Within PBEsol, CoPdNi6 in P4/mmm is found to have a D_calc of 9.793 g/cc, a mean nearest-neighbour (NN) spacing of 2.448 Å, a length of lattice vector a of 5.012 Å, a lattice parameter c of 3.494 Å and an average distance from the Pd site to its 12 nearest neighbors of 2.525 Å. W5Ni in Cmmm was studied in PBEsol, where its D_calc equals 18.15 g/cc, its mean nearest-neighbour (NN) spacing equals 2.648 Å, its length of lattice vector a equals 4.325 Å, its lattice parameter b equals 12.93 Å, its lattice parameter c equals 3.199 Å and its average distance from the Ni site to its 8 nearest neighbors equals 2.669 Å. PbAgLiSe2 in P2/c was studied in r²SCAN, where its D_calc equals 6.426 g/cc, its mean nearest-neighbour (NN) spacing equals 2.616 Å, its length of lattice vector a equals 7.171 Å, its lattice parameter b equals 4.773 Å, its lattice parameter c equals 7.395 Å and its lattice angle β of the conventional cell equals 101.5 degrees. Within PBEsol, Pt2PdCo3 in Amm2 (ferromagnetic (110) sheets with alternating magnetization) is found to have a D_calc of 14.49 g/cc and a mean nearest-neighbour (NN) spacing of 2.579 Å. SnZr3 in Cmcm was studied in r²SCAN, where its D_calc equals 7.306 g/cc, its mean nearest-neighbour (NN) spacing equals 3.034 Å, its length of lattice vector a equals 6.116 Å, its lattice parameter b equals 11.31 Å, its lattice parameter c equals 5.155 Å and its average distance from the Zr site to its 12 nearest neighbors equals 3.168 Å. Within r2SCAN+rVV10, Nb2Br7Cl in Cm is found to have a D_calc of 4.602 g/cc, a mean nearest-neighbour (NN) spacing of 2.513 Å, a length of lattice vector a of 12.29 Å, a lattice parameter b of 7.104 Å, a lattice parameter c of 8.638 Å and a lattice angle β of the conventional cell of 131.7 degrees. AgNbSi2 in P4/nmm was studied in r²SCAN, where its D_calc equals 6.850 g/cc, its mean nearest-neighbour (NN) spacing equals 2.636 Å, its length of lattice vector a equals 3.669 Å, its lattice parameter c equals 9.255 Å and its average distance from the Nb site to its 8 nearest neighbors equals 2.687 Å. In3SiN in Cmcm was studied in PBEsol, where its D_calc equals 6.846 g/cc, its mean nearest-neighbour (NN) spacing equals 2.465 Å, its length of lattice vector a equals 3.432 Å, its lattice parameter b equals 11.99 Å, its lattice parameter c equals 9.113 Å and its average distance from the In site to its 2 nearest neighbors equals 2.389 Å. Within HSE06, Sr2As2O2Se3 in C2/m is found to have a D_calc of 4.908 g/cc, a mean nearest-neighbour (NN) spacing of 2.237 Å, a length of lattice vector a of 13.31 Å, a lattice parameter b of 3.895 Å, a lattice parameter c of 9.539 Å and a lattice angle β of the conventional cell of 125.6 degrees. Mn4Rh4Ir3PtSi4 in P-43m was studied in PBEsol, where its D_calc equals 11.95 g/cc, its mean nearest-neighbour (NN) spacing equals 2.565 Å, its length of lattice vector a equals 5.950 Å and its average distance from the Pt site to its 8 nearest neighbors equals 2.587 Å. Within PBEsol, Na2K2PoS in P4/nmm is found to have a D_calc of 3.276 g/cc, a mean nearest-neighbour (NN) spacing of 3.087 Å, a length of lattice vector a of 4.862 Å, a lattice parameter c of 15.66 Å and an average distance from the S site to its 9 nearest neighbors of 3.187 Å. Within HSE06, InNa3Cl6 in R3 is found to have a D_calc of 2.580 g/cc, a mean nearest-neighbour (NN) spacing of 2.606 Å, a length of lattice vector a of 6.917 Å, a lattice parameter c of 18.48 Å and an average distance from the In site to its 6 nearest neighbors of 2.537 Å. LaYPt4Ni6 in Immm (spins alternating (010) planes) was studied in PBEsol, where its D_calc equals 12.24 g/cc and its mean nearest-neighbour (NN) spacing equals 2.585 Å. Within PBEsol, Fe3Co in Cmmm is found to have a D_calc of 8.597 g/cc, a mean nearest-neighbour (NN) spacing of 2.415 Å, a length of lattice vector a of 2.786 Å, a lattice parameter b of 3.960 Å, a lattice parameter c of 7.930 Å and an average distance from the Co site to its 8 nearest neighbors of 2.417 Å. Sn2CdMgCs4 in Cm was studied in r²SCAN, where its D_calc equals 3.978 g/cc, its mean nearest-neighbour (NN) spacing equals 3.420 Å, its length of lattice vector a equals 16.52 Å, its lattice parameter b equals 12.12 Å, its lattice parameter c equals 11.37 Å and its lattice angle β of the conventional cell equals 94.73 degrees. TaTi2S6 in C2/m was studied in r2SCAN+rVV10, where its D_calc equals 4.469 g/cc, its mean nearest-neighbour (NN) spacing equals 2.423 Å, its length of lattice vector a equals 13.05 Å, its lattice parameter b equals 3.393 Å, its lattice parameter c equals 8.273 Å and its lattice angle β of the conventional cell equals 107.9 degrees. LaNi4Ag in F-43m was studied in r²SCAN, where its D_calc equals 9.056 g/cc, its mean nearest-neighbour (NN) spacing equals 2.626 Å, its length of lattice vector a equals 7.069 Å and its average distance from the Ni site to its 6 nearest neighbors equals 2.499 Å. Within r²SCAN, CdNbF6 in Fm-3m is found to have a D_calc of 3.573 g/cc, a mean nearest-neighbour (NN) spacing of 2.011 Å, a length of lattice vector a of 8.404 Å and an average distance from the Cd site to its 6 nearest neighbors of 2.222 Å. TiLa4AsTe2 in P2/m was studied in r²SCAN, where its D_calc equals 5.841 g/cc, its mean nearest-neighbour (NN) spacing equals 3.095 Å, its length of lattice vector a equals 7.930 Å, its lattice parameter b equals 4.346 Å, its lattice parameter c equals 8.004 Å and its lattice angle β of the conventional cell equals 105.8 degrees. CuAu2PO4 in P1 was studied in PBEsol, where its D_calc equals 7.867 g/cc, its mean nearest-neighbour (NN) spacing equals 1.709 Å, its length of lattice vector a equals 4.624 Å, its lattice parameter b equals 4.912 Å, its lattice parameter c equals 5.753 Å and its average distance from the P site to its 4 nearest neighbors equals 1.555 Å. Mn5B2Sn in I4/mcm was studied in PBEsol, where its D_calc equals 7.710 g/cc, its mean nearest-neighbour (NN) spacing equals 2.141 Å, its length of lattice vector a equals 5.623 Å, its lattice parameter c equals 11.31 Å and its average distance from the Sn site to its 10 nearest neighbors equals 2.626 Å. AlSc3N4 in P2_1/m was studied in r²SCAN, where its D_calc equals 4.231 g/cc, its mean nearest-neighbour (NN) spacing equals 2.170 Å, its length of lattice vector a equals 5.402 Å, its lattice parameter b equals 3.113 Å, its lattice parameter c equals 10.32 Å and its lattice angle β of the conventional cell equals 99.68 degrees. RuCoF6 in P312 was studied in r²SCAN, where its D_calc equals 4.809 g/cc, its mean nearest-neighbour (NN) spacing equals 1.945 Å, its length of lattice vector a equals 4.848 Å, its lattice parameter c equals 4.649 Å and its average distance from the Co site to its 6 nearest neighbors equals 1.981 Å. Within r²SCAN, TaW2 in P63/mmc is found to have a D_calc of 17.54 g/cc, a mean nearest-neighbour (NN) spacing of 2.742 Å, a length of lattice vector a of 5.278 Å, a lattice parameter c of 8.612 Å and an average distance from the Ta site to its 16 nearest neighbors of 3.125 Å.